crystal & symmetry & case & method & remark & result \\
\hline
H-passivated Si(001)-(2×1) & - & reaction SiH4(g) + H* → SiH3* + H2(g) (exchange with a surface group; the two bonds swap partners) at a surface Ge atom next to Si, 2.36 nm² simulation cell & ωB97M-V//r2SCAN+rVV10 & not checked against measurements & adsorption energy before reaction (negative if bound) -0.27 eV; reaction energy (from the separated reactants to the separated products) -0.24 eV; reaction energy (from the separated reactants to the adsorbed products, before desorption) -0.29 eV; desorption energy of the gaseous product 0.05 eV \\
reaction HMe-amd* → Me-amd* + H* on Al-terminated RuAl(100) & - & HMe-amd: N,N'-dimethylacetamidine, Me-amd: N,N'-dimethylacetamidinate & RPBE//rev-vdW-DF2 & not checked against measurements & reaction energy (each species adsorbed separately) -0.99 eV \\
Sr-Si co-doped wurtzite AlN with 12.5% Sr and 12.5% Si on the cation sites & - & fully relaxed, single Al$_{36}$Sr$_{6}$Si$_{6}$N$_{48}$ SQS, single domain & r2SCAN+rVV10 & - & clamped-ion piezoelectric constant e33 -0.47 C/m²; internal-strain part of the piezoelectric constant e33 1.52 C/m²; clamped-ion elastic constant C33 436 GPa \\
AlN (wurtzite), Si content 6.25% of cation sites, compensating cation vacancies 2.08% of cation sites & - & (0001) film, +3% epitaxial strain, one Al$_{44}$Si$_{3}$N$_{48}$ SQS supercell & DFT-PBEsol & not checked against measurements & static permittivity perpendicular to c (at fixed strain) 9.02; static permittivity along c (at fixed strain) 10.84 \\
4H-silicon carbide & - & Nb-on-Si substitution, 4H, Si(k) site, q = +1 & DFT-PBEsol & from a small supercell, whose images affect the defect strongly & distance from Nb to C (the 3 nearest C) 2.01 Å; stretching force constant between Nb and C (the 3 nearest C) 15.1 eV/Å²; distance from Nb to C (the 4th nearest C) 2.04 Å; stretching force constant between Nb and C (the 4th nearest C) 13.6 eV/Å² \\
gas-phase reaction MgCp2(NH2Me) → MgCp2 + MeNH2 & - & - & PBE0-D3(BJ) & not checked against measurements & bond dissociation enthalpy at 298 K 49.8 kJ/mol; reaction entropy at 298 K and 1 bar 138 J/(mol K) \\
GaAs & F-43m & ordered alloy with Si on 1 of 8 As sites, neutral Ga8As7Si cell of symmetry F-43m, in tension along [111], other stresses relaxed & DFT-r2SCAN & - & distance between the Ga-As neighbours that the load stretches most (at 0% tensile strain) 2.459 Å; distance between the Ga-As neighbours that the load stretches most (at 1% tensile strain) 2.471 Å; distance between the Ga-As neighbours that the load stretches most (at 2.5% tensile strain) 2.492 Å; distance between the Ga-As neighbours that the load stretches most (at 5% tensile strain) 2.531 Å; distance between the Ga-As neighbours that the load stretches most (at 7.5% tensile strain) 2.579 Å; distance between the Ga-As neighbours that the load stretches most (at 10% tensile strain) 2.638 Å \\
the gas-phase ion-pair formation e⁻ + GeH3(NHMe) → GeH3⁻ + NHMe⁺ (rearranged) + e⁻ & - & - & PBE0-D3(BJ)//ωB97X-D3(BJ) & not checked against measurements & thermochemical threshold energy at 0 K 7.65 eV \\
amorphous SiO2 with 4.1 OH per nm² & - & reaction O-H* + SiMe3(NEt2) → O-SiMe3* + HNEt2 (SiMe3(NEt2) = (diethylamino)trimethylsilane), 1.45 nm² cell & r2SCAN+rVV10 & this method missed its lab check on barriers; one patch of a glass that a learned potential made; the adsorbed and transition states count from slightly different forms of the surface; the reference surface relaxed to a lower form; the slab has a lower form & activation barrier (from the adsorbed state) 0.40 eV \\
reaction of adsorbed cyclo[C(CH(CH$_{3}$)$_{2}$)CH(O)CHC(CH$_{3}$)CHCH] with adsorbed O to adsorbed cyclo[C(CH(CH$_{3}$)$_{2}$)CH(O)CHC(CH$_{2}$)CHCH] and OH on Ru(0001) & - & - & r2SCAN+rVV10//rev-vdW-DF2 & not checked against measurements & reaction energy (each species adsorbed separately) 0.13 eV \\
bixbyite In2O3 & Ia-3 & F on O's site next to N on O's site, in its lowest form at each charge & DFT-r2SCAN & the pair may not be bound; not checked against measurements & lowest principal value of the elastic dipole (positive if it expands the crystal) (charge +2, Fermi level at the valence band top) 0.4 eV; middle principal value of the elastic dipole (positive if it expands the crystal) (charge +2, Fermi level at the valence band top) 5.1 eV; highest principal value of the elastic dipole (positive if it expands the crystal) (charge +2, Fermi level at the valence band top) 12.3 eV \\
pseudomorphic zinc on rhodium (111) & - & 2 atomic layers thick & r2SCAN+rVV10 & the slab's magnetism may be an artefact & work function 4.53 eV; shortest distance from the first layer to substrate Rh 2.61 Å; Bader charge per atom of the first layer 0.16 e; magnitude of the top layer's Hirshfeld spin moment per atom 0.00 μB \\
amorphous TiO2 with 4.1 OH per nm², carrying the product of O-H* + Ru(tmm)(CO)3 → O-Ru(CO)3(tmm·H)* & - & reaction Ru(CO)3(tmm·H)* + H2 → RuH(CO)3* + tmm·H2, 1.46 nm² cell & r2SCAN+rVV10 & one patch of a glass that a learned potential made & length of the new Ru-H bond in the product 1.62 Å \\
low-density non-crystalline InGaZnO$_{4}$ (mass density 5.24 g/cm³) & - & Ga atom (bonded to 4 O; 3.67 Å from the defect) at an O vacancy (charge +2; the missing O was bonded to 2 In, 1 Ga and 1 Zn; nearest metals Zn at 1.9 Å, Ga at 2.0 Å, In at 2.3 Å, In at 3.1 Å and In at 3.6 Å) & HSE06 on r2SCAN geometries & such values missed their lab check; a learned potential made the glass; includes a lasting rearrangement of the glass & quadrupole coupling C_Q of ⁷¹Ga 19.5 MHz \\
InP (indium phosphide) & F$\bar{4}$3m, #216 & 90° partial dislocation of Shockley type, Burgers vector 1/6⟨112⟩, line along ⟨110⟩, glide plane (111), core structure: glide set, with the double-period reconstruction, dipole array with cores 20 Å apart & DFT-r2SCAN & the same calculation in HSE06 missed its lab check & highest filled level above the bulk valence band (over both cores, with a bulk gap of 1.03 eV) 0.47 eV; lowest empty level above the bulk valence band (over both cores, with a bulk gap of 1.03 eV) 1.04 eV \\
Si(100)-(2×1), with one H on each dimer atom & - & band of the C-C stretch of CH bonded to two C and Ru (mixed with the skeletal bend at Ru bonded to five C and three Si; the lower in wavenumber of 2 such; one mode per cell) at the reacting site after the step Si-H* + RuCp2 → Si-Ru(C5H5)* + CpH, 1.2 nm² cell & rev-vdW-DF2 & the product may have lower forms & mean length of the stretching bonds 1.436 Å \\
amorphous In-Ga-Zn-O (In:Ga:Zn = 10:1:1) & - & Ga atom (bonded to 5 O; to 4 O without the defect; 3.88 Å from the defect) at interstitial H (charge -1; as a hydroxyl; nearest metals In at 2.4 Å, In at 2.5 Å, In at 2.5 Å, In at 2.6 Å and In at 3.1 Å) & DFT-r2SCAN & not checked against measurements; a learned potential made the glass; it may ionize in a larger cell; metals trap two of the electrons, and in HSE06 such forms are almost never as stable as charge +1; includes a lasting rearrangement of the glass; without the cell's charged background, about 0.2 eV higher per unit of positive charge; with the core hole its sign may differ & initial-state Ga 1s binding-energy shift (relative to its element's mean in the defect-free film) -0.01 eV; initial-state Ga 1s binding-energy shift (relative to the same atom without the defect) 0.21 eV \\
wurtzite CoO(0001) with 5.7 bridging OH per nm² (a model of cobalt's native oxide), carrying the product of MoCl5 → MoCl4* + Cl* & - & H2 adsorbed, 10 Pa gas pressure, 1.40 nm² cell & transition-state theory on rev-vdW-DF2//r2SCAN+rVV10 & not checked against measurements; the precursor's own reaction is doubtful; this method nearly closes the oxide's gap & log10 of the equilibrium fractional coverage by the intact molecule, ignoring reactions (250 °C) -10.6 \\
bare Mo(110) surface & - & dicarbonyl(methylcyclopentadienyl)(nitrosyl)molybdenum adsorbed on a full inhibitor layer of (dimethylamino)trimethylsilane (bound by SiMe3(NMe2) → SiC5H14N* + ½ H2; 2.0 per nm²), less one molecule per cell,, 1.54 nm² periodic slab model & r2SCAN+rVV10 & not checked against measurements; the adsorbed molecule has taken so much charge that it has all but reacted & molecular adsorption energy (negative if bound) -6.87 eV \\
reaction chain-C6* → CCCCC* + C* on Al/Sc-terminated Al3Sc(111) & - & chain-C6: a chain of bare carbon atoms & optB88-vdW//rev-vdW-DF2 & not checked against measurements; an adsorbed atom has sunk below the surface & reaction energy (each species adsorbed separately) -0.45 eV \\
the gas-phase dissociative electron attachment e⁻ + RuCl(CO)3 → Ru(CO)3⁻ + Cl & - & - & PBE0-D3(BJ)//ωB97X-D3(BJ) & not checked against measurements & thermochemical threshold energy at 0 K 1.70 eV \\
baddeleyite-type hafnium oxide & - & Sc-on-Hf substitution, charge -1, atom: O with 2 Hf at 2.02 to 2.10 Å and 1 Sc at 2.06 Å, 2.1 Å from the defect & r2SCAN ΔSCF & such values missed their lab check & core-level O 1s binding-energy shift (relative to the same site in the perfect crystal) -0.56 eV; core-level O 1s binding-energy shift (relative to the mean over O's sites in the perfect crystal) -0.80 eV; initial-state part of the O 1s shift (relative to the same site in the perfect crystal) -0.51 eV; final-state (screening) part of the O 1s shift (relative to the same site in the perfect crystal) -0.05 eV \\
the aqueous oxidation of the Si-Si bond of SiH2(OH)-Si(SiH3)2GeH3 (a cluster model of SiGe) by H2O2 & - & 3 further explicit waters, etchant at 1 mol/L, multistep oxidation & ωB97M-V/SMD//B3LYP-D4 & this method missed its lab check & electronic energy of the reactant complex relative to the separated reactants -41.0 kJ/mol; electronic energy of the first transition state relative to the separated reactants (Si-O forms and H transfer) 9.5 kJ/mol; electronic energy of the first intermediate relative to the separated reactants (adduct) 8.8 kJ/mol; electronic energy of the second transition state relative to the separated reactants (H transfer) 17.1 kJ/mol; electronic energy of the second intermediate relative to the separated reactants (adduct) -19.8 kJ/mol; electronic energy of the third transition state relative to the separated reactants (Si-O forms, Si-Si breaks, O-O breaks and H transfer) 25.9 kJ/mol \\
the gas-phase dissociative electron attachment e⁻ + AsMe2 → AsMe⁻ + CH3 & - & - & r2SCAN-D4//ωB97X-D3(BJ) & not checked against measurements & thermochemical threshold energy at 0 K 1.70 eV \\
TiN(111), with a full layer of NH in the places of the next N & - & band of the skeletal bend at NH bonded to three Ti (mixed with the antisymmetric Ti-N stretch of NH bonded to three Ti; Ti-N stretch of NH bonded to three Ti; 21 modes per cell), slab model with a cell area of 0.9 nm² & r2SCAN+rVV10 & such values missed their lab check in r2SCAN+rVV10; an idealized termination; less sure, as it couples to atoms that were held & harmonic wavenumber of the band's lowest mode 418 cm-1; harmonic wavenumber of the band's highest mode 514 cm-1 \\
H interstitial in amorphous In-Ga-Zn-O (In:Ga:Zn = 5:1:6) & - & - & HISS & a learned potential made the glass; not checked against measurements; some of its traps are shallow in r2SCAN, and may ionise in a larger cell & standard deviation over sites of the transition level (+1/-1) 0.21 eV; standard deviation over sites of the transition level (+1/-1, after any downhill hop at each charge) 0.19 eV \\
oxidative addition reaction CuI + SiH$_{2}$Cl$_{2}$ → Cu(SiH$_{2}$Cl)ClI in the gas phase & - & - & ωB97X-D3(BJ) & - & activation entropy at 298 K and 1 bar (from separated reactants, triplet path) -119.8 J/(mol K); zero-point contribution to the activation enthalpy (from separated reactants, triplet path) -5.4 kJ/mol \\
m-zirconia & - & Fe-on-Zr substitution, charge +2, spin 3, about C1 symmetry, nucleus: O with 1 Fe at 2.21 Å and 2 Zr at 2.25 to 2.30 Å, 2.21 Å from the atom with the most spin & DFT-HSE06 & - & isotropic ¹⁷O hyperfine coupling a -16.3 MHz; axial ¹⁷O hyperfine coupling b (A∥ = a + 2b) -20.1 MHz; quadrupole coupling eQVzz/h of ¹⁷O -14.3 MHz; field-gradient asymmetry η 0.17; net spin on the atom (in its Voronoi cell) 0.974 electrons; net s spin on the atom (in its PAW sphere) 0.019 electrons \\
O-deficient, Mg-doped monoclinic HfO$_{2}$ (P21/c), 3.12% of cation sites holding Mg and 1.56% of O sites empty for charge neutrality & - & Hf$_{31}$MgO$_{63}$ SQS supercell, one configuration, matched to the polar phase's (111) plane at +2% biaxial strain, own lowest-energy orientation & DFT (LDA) & not checked against measurements & energy relative to the polar Pca21 film -16.1 meV per formula unit \\
free pair of neutral rubidium and lutetium atoms & - & lowest state identified, spin-unrestricted SCF & scalar-relativistic r2SCAN & - & expectation value of S² (1.4 Å apart) 1.01; expectation value of S² (1.5 Å apart) 1.01; expectation value of S² (1.6 Å apart) 2.01; expectation value of S² (1.8 Å apart) 2.01; expectation value of S² (2 Å apart) 2.03; expectation value of S² (2.2 Å apart) 2.03 \\
gas-phase reaction NbF4(OEt) → NbF4 + OEt & - & - & a collision-limit estimate on CCSD(T)//PBE0-D3(BJ) & not checked against measurements & log10 of an upper bound on the high-pressure rate constant in s⁻¹ (200 °C) -24.1; log10 of an upper bound on the high-pressure rate constant in s⁻¹ (300 °C) -16.5; log10 of an upper bound on the high-pressure rate constant in s⁻¹ (400 °C) -11.1 \\
formation of HCl and Si(OOH)(SiH$_{3}$)$_{3}$ from H$_{2}$O$_{2}$ and SiCl(SiH$_{3}$)$_{3}$ in aqueous solution & - & 1 M undissociated species in pure water, implicit solvent only & LC-ωPBE-D3(BJ)/SMD//B3LYP-D4 & checked against only a few measurements & Gibbs energy of reaction at 25 °C 40.0 kJ/mol \\